r²SCAN + spin-orbit coupling run on ordered MgSn0.5Si0.5P2 [I-4, no. 82], n-type conduction finished: Seebeck coefficient at 600 K and a carrier concentration of 1e+18 cm⁻³ = -597 uV/K, Seebeck coefficient at 600 K and a carrier concentration of 1e+19 cm⁻³ = -400 uV/K, Seebeck coefficient at 600 K and a carrier concentration of 1e+20 cm⁻³ = -212 uV/K, Seebeck coefficient at 600 K and a carrier concentration of 1e+21 cm⁻³ = -89 uV/K
r²SCAN+rVV10 run on VOF3 [Pc] finished: mean V on-site force constant = 740 N/m, mean O on-site force constant = 313 N/m, mean F on-site force constant = 178 N/m
r²SCAN + spin-orbit coupling run on CsLuS2 [R-3m], electrons finished: Seebeck coefficient at 300 K and a carrier concentration of 1e+18 cm⁻³ = -506 uV/K, Seebeck coefficient at 300 K and a carrier concentration of 1e+19 cm⁻³ = -310 uV/K, Seebeck coefficient at 300 K and a carrier concentration of 1e+20 cm⁻³ = -133 uV/K, Seebeck coefficient at 300 K and a carrier concentration of 1e+21 cm⁻³ = -34 uV/K
PBEsol+U run on SnTa3P6O24 [R3, no. 146] (remark: signs depend on the cell's orientation) finished: e11 component of the piezoelectric stress tensor = 0.04 C/m2, e14 component of the piezoelectric stress tensor = 0.07 C/m2, e15 component of the piezoelectric stress tensor = -0.63 C/m2, e22 component of the piezoelectric stress tensor = -0.08 C/m2, e31 component of the piezoelectric stress tensor = 0.09 C/m2, e33 component of the piezoelectric stress tensor = 0.03 C/m2
r²SCAN + spin-orbit coupling run on ordered Sc2Se0.5S2.5 [C2/m, no. 12] (remark: The undoped crystal's own electrons and holes change the coefficient by 10 μV/K or more up to 10¹⁹ per cm³ at 600 K and up to 10²⁰ at 900 K, and the second set's often at heavier doping and lower temperature too. Those values, of which some even have their sign reversed, hang on the gap, and on giving electrons and holes the same relaxation time. r2SCAN usually makes a gap too narrow. HSE06 gives these bands a gap of 0.95 eV) finished: smallest eigenvalue of the σ/τ tensor at zero doping and 300 K = 0.00036 ×10¹⁸ per Ω m s, smallest eigenvalue of the σ/τ tensor at zero doping and 600 K = 0.046 ×10¹⁸ per Ω m s, smallest eigenvalue of the σ/τ tensor at zero doping and 900 K = 0.25 ×10¹⁸ per Ω m s
HSE06 + spin-orbit coupling run on sodalite-type Sr4Al6O16S [I-43m, no. 217], positive charge carriers (holes) finished: Seebeck coefficient at 300 K and a carrier concentration of 1e+18 cm⁻³ = 574 uV/K, Seebeck coefficient at 300 K and a carrier concentration of 1e+19 cm⁻³ = 377 uV/K, Seebeck coefficient at 300 K and a carrier concentration of 1e+20 cm⁻³ = 190 uV/K, Seebeck coefficient at 300 K and a carrier concentration of 1e+21 cm⁻³ = 60 uV/K
HSE06 + spin-orbit coupling run on ordered W0.5Mo0.5O3 [R3m, no. 160], positive charge carriers (holes) finished: Seebeck coefficient at 600 K and a carrier concentration of 1e+18 cm⁻³ = 817 uV/K, Seebeck coefficient at 600 K and a carrier concentration of 1e+19 cm⁻³ = 618 uV/K, Seebeck coefficient at 600 K and a carrier concentration of 1e+20 cm⁻³ = 420 uV/K, Seebeck coefficient at 600 K and a carrier concentration of 1e+21 cm⁻³ = 222 uV/K
r²SCAN + spin-orbit coupling run on BeCd3Te4 [P-43m, no. 215], positive charge carriers (holes) finished: Seebeck coefficient at 600 K and a carrier concentration of 1e+18 cm⁻³ = 604 uV/K, Seebeck coefficient at 600 K and a carrier concentration of 1e+19 cm⁻³ = 407 uV/K, Seebeck coefficient at 600 K and a carrier concentration of 1e+20 cm⁻³ = 216 uV/K, Seebeck coefficient at 600 K and a carrier concentration of 1e+21 cm⁻³ = 75 uV/K
r²SCAN run on ordered Sr0.5Ca0.5TiGeO5 [P2_1, no. 4] (remark: signs depend on the cell's orientation) finished: e14 component of the piezoelectric stress tensor = 0.41 C/m2, e16 component of the piezoelectric stress tensor = -0.23 C/m2, e21 component of the piezoelectric stress tensor = -0.05 C/m2, e22 component of the piezoelectric stress tensor = 0.04 C/m2, e23 component of the piezoelectric stress tensor = -0.12 C/m2, e25 component of the piezoelectric stress tensor = 0.02 C/m2
HSE06 + spin-orbit coupling run on In6Ca2BaO12 [P-6, no. 174], n-type conduction finished: Seebeck coefficient at 300 K and a carrier concentration of 1e+18 cm⁻³ = -328 uV/K, Seebeck coefficient at 300 K and a carrier concentration of 1e+19 cm⁻³ = -148 uV/K, Seebeck coefficient at 300 K and a carrier concentration of 1e+20 cm⁻³ = -40 uV/K
r²SCAN + spin-orbit coupling run on AsSe2 [C2/m, no. 12], positive charge carriers (holes) (remark: The undoped crystal's own electrons and holes change the coefficient by 10 μV/K or more up to 10¹⁹ per cm³ at 900 K, and the second set's often at heavier doping and lower temperature too. Those values hang on the gap, and on giving electrons and holes the same relaxation time. r2SCAN usually makes a gap too narrow. HSE06 gives these bands a gap of 1.08 eV) finished: Seebeck coefficient at 300 K and a carrier concentration of 1e+18 cm⁻³ = 582 uV/K, Seebeck coefficient at 300 K and a carrier concentration of 1e+19 cm⁻³ = 385 uV/K, Seebeck coefficient at 300 K and a carrier concentration of 1e+20 cm⁻³ = 195 uV/K, Seebeck coefficient at 300 K and a carrier concentration of 1e+21 cm⁻³ = 57 uV/K
r²SCAN+rVV10 and r²SCAN run on Ga7AlSb8 [F-43m] finished: wavenumber of the most intense infrared band = 224 cm-1, integrated IR intensity (strongest peak) = 1301 km/mol, summed IR intensity ΣI_IR = 1729 km/mol, maximum polar LO phonon wavenumber = 324 cm-1